| crystal | space group | theory | λ_dip (reflectance) [nm] | R at the reflectance dip [%] |
|---|---|---|---|---|
| TiVMo2 | F-43m | DFT (r2SCAN) | 420 | 54 |
| CaMgGa2 | P4/mmm | DFT (r2SCAN) | 440 | 46 |